Calculated properties

## MoTa2 in #164
PBEsol results
bulk elastic modulus: 230 GPa

## Al2AsSb in #160
MACE-MPA-0+D3(BJ) (machine-learned potential) results
bulk elastic modulus: 70 GPa

## MnInGaO4 in #160
SevenNet-l3i5 (machine-learned potential) results
remark: not the ground state
bulk elastic modulus: 135 GPa

## NiSe in #216, in the CuSe lattice
PET-OMat-S (machine-learned potential) results
bulk elastic modulus: 49 GPa

## InBNAs in R3m
PET-MAD-S 1.6 (machine-learned potential) results
bulk elastic modulus: 118 GPa

## NaCuO in #123
PBEsol results
bulk elastic modulus: 65 GPa

## Cs5RbBr6 in #164
PBEsol results
bulk elastic modulus: 13 GPa

## wurtzite InSb
MACE-MPA-0+D3(BJ) (machine-learned potential) results
bulk elastic modulus: 44 GPa
experimental value: InSb (zincblende, F-43m): bulk modulus = 47 GPa